Calculated properties

1. monoclinic Rh3Ge5 in No. 14: mBJ calculated TB-mBJ bandgap 0.00 eV